Calculated properties

Q: What does LAK on r2SCAN geometries give for an O atom (bonded to 1 In and 2 Ga at 1.83 to 2.13 Å) in InGaZnO4 quenched into the amorphous state at 3 K ps⁻¹ (defect-free, quenched sample 1) (remark: such values missed their lab check; a learned potential made the glass)?
A: The C_Q(¹⁷O) is 5.70 MHz.